| Crystal | Symmetry | Case | Method | Remark | Result | experiment |
|---|---|---|---|---|---|---|
| NiSi (nickel monosilicide) | C2/m, no. 12 | - | PBEsol | - | crystal density 5.821 g/cm³; mean distance to the closest neighbouring atom 2.272 Å; lattice constant a 6.170 Å; lattice parameter b 3.941 Å; unit-cell edge length c 4.456 Å; conventional unit cell angle β 114.0 ° | NiSi (orthorhombic, Pnma): density = 5.92 g/cm³ (theoretical density) |
| HfTaCSb | P63mc | - | PBEsol | - | cell volume per atom 16.2 A^3/atom | - |
| Rb2LiAlF6 | P-3m1 | - | HSE06 | - | theoretical direct gap Eg,dir 9.126 eV | - |
| Sc3Ni2Ga | P4/mmm, no. 123 | - | vdW-DF-cx | doubtful: it includes the strain energy of another functional's geometry | heat of formation -0.57 eV atom⁻¹ | - |
| spinel germanium nitride | - | uniaxial ε_[001] = +2%, ε⊥ = 0 | PBEsol | - | minimum optical phonon frequency ω_min at the Γ point (imaginary modes negative) 141.7 cm-1 | - |
| In2Au4PBi | I4/mmm, no. 139 | - | HSE06 | doubtful: it relaxed to a cell whose proportions differ from the given one's by over 8%; without LO-TO splitting | top zone-centre optical mode 200 cm-1 | - |
| C2H3AgClN | P2_1/m, no. 11 | P = 1.5 GPa | PET-OMat-S+D3(BJ) (machine-learned potential) | - | minimum optical phonon frequency ω_min at the Γ point (imaginary modes negative) 42.48 cm-1 | - |
| BeInAlTeSe3 | P1 | at 6 GPa | r2SCAN+D3(BJ)-ATM | - | theoretical band gap 1.87 eV | - |
| ScZrP | P4/nmm, no. 129 | - | r²SCAN | - | ρph(300 K) in the ab plane 40.59 uOhm cm; ρph(300 K) along c 129.0 uOhm cm; electron-phonon interaction constant lambda 0.604; mean free path of electrons at room temperature 2.796 nm | - |
| Ti3PtZn2 | P4mm, no. 99 | - | PBEsol | - | in-plane ρλ product 13.02 10⁻¹⁶ Ω m²; product of resistivity and electron mean free path along the c direction 117.7 10⁻¹⁶ Ω m²; Hill-averaged Poisson ratio 0.321 | - |
| KNaLiVSe4 | I-4, no. 82 | - | LDA | - | heat of formation -0.92 eV atom⁻¹ | - |
| VFeRhPt | Pmmm, no. 47 | +1% axial strain in the [001] direction | LDA | doubtful | net magnetic moment μ 0.44 Bohr magnetons per atom | - |